DFT results

the reaction MoCp(CO)2(NO)* → MoCp(CO)(NO)* + CO* on Mo(111) was studied in r2SCAN+rVV10//rev-vdW-DF2 (remark: the same calculation in rev-vdW-DF2 missed its lab check; an adsorbate's ring lies on the surface, and has nearly left its metal; it probably has a faster way to split), where its forward activation barrier from the adsorbed reactant equals 0.14 eV.
the reaction Ru(EtCp)(dmpd)* → Ru(CH3C(CH2)CHC(CH2)CH2)(EtCp)* + H* on Ru(10-15) precovered with 5.9 CO per nm² (1.69 nm² cell, dmpd: 2,4-dimethylpentadienyl) was studied in RPBE//rev-vdW-DF2 (remark: the reactant is unbound in this method, so this means little), where its forward activation barrier from the adsorbed reactant equals 0.14 eV.